Sr₂₃BeHf₄O₃₂ (strontium beryllium hafnium oxide) (space group Cm, #8) | r2SCAN0 | calculated E_gap: 6.07 eV
Ca₇Sc₁₆RhSe₃₂ (calcium scandium rhodium selenide) (space group P1̄, #2), (001) face | r²SCAN (remark: may be polar) | surface energy γ: 0.56 J/m²